H₅NCl₂ [Imm2, No. 44] was studied in rev-vdW-DF2, where its G_Hill equals 5.18 GPa, its Hill-averaged Young's modulus equals 13.95 GPa and its Poisson's ratio (Voigt–Reuss–Hill average) equals 0.346.
Within Stillinger-Weber (force field), Cd₅Se₄Te [R3m, No. 160] is found to have a G_Hill of 27.57 GPa, a Hill-averaged Young's modulus of 69.90 GPa, a C11 of 87.74 GPa, a C12 of 31.59 GPa, a C13 of 29.51 GPa and a C33 of 94.84 GPa.
Ca2MnRh3 [R-3m] was studied in SevenNet-0 (machine-learned potential), where its G_Hill equals 21.59 GPa, its Hill-averaged Young's modulus equals 60.10 GPa, its C11 equals 136.1 GPa, its C12 equals 83.29 GPa, its C13 equals 65.23 GPa and its C33 equals 137.8 GPa.
Within PET-MAD-S 1.6 (machine-learned potential), CaLaPS [R-3m, No. 166] is found to have a G_Hill of 15.24 GPa, a Hill-averaged Young's modulus of 41.57 GPa, a C11 of 79.77 GPa, a C12 of 58.34 GPa, a C13 of 33.37 GPa and a C33 of 63.09 GPa.
Al₃NiPdPtZr₃ [P-62c, No. 190] was studied in MACE-MPA-0 (machine-learned potential), where its G_Hill equals 41.12 GPa, its Hill-averaged Young's modulus equals 111.9 GPa, its frequency of the highest optical mode at Γ in the computed cell equals 316.4 cm⁻¹, its ΔE vs. P-6 order equals 0.009 meV atom⁻¹, its Poisson's ratio (Voigt–Reuss–Hill average) equals 0.361 and its v_L (polycrystal) equals 4.975 km/s.
Within SevenNet-l3i5 (machine-learned potential), intermetallic Ca₂Co₂Cu [Immm, No. 71] (remark: doubtful: it relaxed to a cell whose proportions differ from the given one's by over 8%) is found to have a G_Hill of 27.67 GPa, a Hill-averaged Young's modulus of 71.75 GPa, a Poisson's ratio (Voigt–Reuss–Hill average) of 0.296, a v_L (polycrystal) of 4.568 km/s, a transverse acoustic velocity v_T in polycrystalline form of 2.457 km/s and a θ_D^el of 306.4 K.
SrHg2InBi [C2/m] was studied in MACE-MPA-0 (machine-learned potential), where its G_Hill equals 11.40 GPa, its Hill-averaged Young's modulus equals 30.53 GPa, its Poisson's ratio (Voigt–Reuss–Hill average) equals 0.339, its v_L (polycrystal) equals 2.299 km/s, its transverse acoustic velocity v_T in polycrystalline form equals 1.135 km/s and its θ_D^el equals 121.4 K.
Cs2YbBrCl3 [Cmmm] was studied in DFT (PBEsol), where its G_Hill equals 9.44 GPa, its Hill-averaged Young's modulus equals 24.56 GPa, its frequency of the highest optical mode at Γ in the computed cell equals 281.2 cm⁻¹, its ΔE vs. Immm order equals -30.93 meV atom⁻¹, its Poisson's ratio (Voigt–Reuss–Hill average) equals 0.301 and its v_L (polycrystal) equals 2.783 km/s.
Within PET-OMat-S (machine-learned potential), nickel gallium sulfide (Ni₂GaS₃) [Cc, No. 9] is found to have a G_Hill of 19.14 GPa, a Hill-averaged Young's modulus of 53.63 GPa, a Poisson's ratio (Voigt–Reuss–Hill average) of 0.401, a v_L (polycrystal) of 5.070 km/s, a transverse acoustic velocity v_T in polycrystalline form of 2.061 km/s and a θ_D^el of 268.1 K.
Within SevenNet-0 (machine-learned potential), calcium vanadium oxide (CaV₂O₄) [Fd-3m, No. 227] (remark: doubtful: the cell is unstable against strain in DFT) is found to have a G_Hill of 17.30 GPa, a Hill-averaged Young's modulus of 49.73 GPa, a C11 of 135.0 GPa, a C12 of 131.6 GPa, a C44 of 49.73 GPa and a Poisson's ratio (Voigt–Reuss–Hill average) of 0.438.
Within PET-OMat-S (machine-learned potential), intermetallic BaCdIrZn₆ [P3m1, No. 156] is found to have a G_Hill of 13.57 GPa, a Hill-averaged Young's modulus of 37.63 GPa, a C11 of 67.27 GPa, a C12 of 42.20 GPa, a C13 of 49.85 GPa and a C33 of 87.85 GPa.
Within SevenNet-l3i5 (machine-learned potential), lanthanum cobalt platinum silicide (LaCoPtSi₂) [P4/nmm, No. 129] is found to have a G_Hill of 38.29 GPa, a Hill-averaged Young's modulus of 104.8 GPa, a C11 of 177.5 GPa, a C12 of 91.00 GPa, a C13 of 121.0 GPa and a C33 of 182.0 GPa.